Zr2TeSe6 (space group C2/m); rVV10 (remark: without LO-TO splitting); maximum zone-center phonon frequency (no LO-TO splitting) 227 cm-1
AuRbC2 (space group P4/mmm), under uniaxial strain of -1.5% in the [001] direction; PBEsol; V/N 25 A^3/atom
ZnHg2CdTe4 (space group P-4m2), (110) in-plane biaxial strain of +2%; HSE06; unit-cell edge length a 4.552 Å; c-axis lattice parameter 13.20 Å; mass density 6.622 g/cm3; mean nearest-neighbor separation 2.794 Å; shortest Zn–X distance (X in the first shell) 2.709 Å; maximum distance from Zn to its first-shell neighbors 2.709 Å
HfBa2Se4 (space group I4/mmm), (001) in-plane biaxial strain of +0.5%; HSE06; εzz (z normal to the (001) plane) -0.281 %